formula & space group & functional & mixing energy relative to In$_{2}$PAs and Al$_{2}$PAs in the Pmn21 structure [meV atom⁻¹] \\
\hline
Al$_{3}$InP$_{2}$As$_{2}$ & Pm & DFT-PBE & 10.35 \\